| Crystal | Space group | Case | Method | Largest paramagnetic-state d-shell local moment at long times [μB] | Largest instantaneous d-electron local moment [μB] |
|---|---|---|---|---|---|
| cubic TaMnRuGa | F-43m | neutral Ga-on-Ru antisite defect (Ga_Ru), 32-atom supercell | PBEsol+DMFT | 0.945 | 2.088 |